Computed values

## Ca8IrAu2 [Cm, #8]
r²SCAN results
electric field gradient (EFG) Vzz at iridium nuclei: 4.92 ×10²¹ V/m²
EFG asymmetry (Ir): 0.90
magnitude of the Ir quadrupole coupling constant: 97.1 MHz
highest Ir NQR frequency: 54.8 MHz
electric field gradient (EFG) Vzz at gold nuclei: -18.1 ×10²¹ V/m²
EFG asymmetry (Au): 0.77

## AuRuTe4 [P2/m, #10], Mössbauer signal from 197Au nuclei
r2SCAN+rVV10 results
QS(Au): 3.06 mm/s
electric field gradient (EFG) Vzz at gold nuclei: 27.7 ×10²¹ V/m²
EFG asymmetry (Au): 0.49

## Y5Ir2O12 (001) surface [C2/m, #12], Y termination above 2 O, from the bulk band edges
HSE results
E_vac − E_VBM: 2.41 eV

## chalcopyrite CuAlS2 [I-42d]
r²SCAN results
remark: signs depend on the cell's orientation
linear electro-optic coefficient r41: -0.16 pm/V
linear electro-optic coefficient r63: -0.06 pm/V

## ScTaCo2Sb2 [Pmn21, #31]
HSE06+SOC results
Seebeck coefficient at zero doping and T = 600 K: 47 μV/K

## Li4TiIrO6 [C2, #5]
r²SCAN results
Ir-site μ_spin magnitude (incl. SOC): 0.30 μ_B
total spin moment (SOC included): 0.64 μB per formula unit

## Ca2Pt2Au [C2/c, #15]
r²SCAN results
electric field gradient (EFG) Vzz at gold nuclei: -25.1 ×10²¹ V/m²
EFG asymmetry (Au): 0.22
magnitude of the Au quadrupole coupling constant: 332 MHz
highest Au NQR frequency: 168 MHz

## Rh2MnAl [Fm-3m]
r2SCAN+SOC results
m_orb(Mn) for M ∥ [1 1 −1]: 0.019 μ_B
m_orb(Mn) for M ∥ [1 −1 0]: 0.021 μ_B

## VNiRuGe [I-4m2, #119]
r²SCAN results
stiffness constant D in the magnon dispersion E = Dq²: 451 meV Å²
exchange stiffness constant: 3.4 pJ/m

## bismuth telluride (Bi2Te3) [C2/m, #12], electrons in the conduction band
HSE06+SOC results
S at carrier concentration 1e+21 cm⁻³ and T = 600 K: -34 μV/K

## Mn2Pt5Cu [I4/mmm]
r2SCAN+SOC results
orbital moment μL of Mn for spins parallel to the c axis: 0.026 μ_B
Mn orbital moment for magnetization along the a axis: 0.020 μ_B

## TaO(PO4) [Cc]
r²SCAN results
polaron mass for electrons: 3.5 m₀
Frohlich coupling strength for holes: 9.28

## Y2Ti4O11 [C2/c, #15]
r²SCAN results
electron polaron coupling constant α: 6.63

## LaMnNi3Al [P-6m2]
r2SCAN+SOC results
orbital moment μL of La for spins parallel to the c axis: -0.015 μ_B
orbital moment μL of Mn for spins parallel to the c axis: 0.000 μ_B
orbital moment μL of Al for spins parallel to the c axis: -0.004 μ_B
La orbital moment for magnetization along the a axis: -0.007 μ_B
Mn orbital moment for magnetization along the a axis: 0.011 μ_B

## BaTi10O20 [P-1, #2]
r2SCAN+U shifted to the HSE06 gap results
α_direct at λ = 589 nm: 6.0 per μm

## Zr3CoCu2 [Cmmm]
r²SCAN results
Curie point temperature: 433 K
spin-wave bandwidth: 278 meV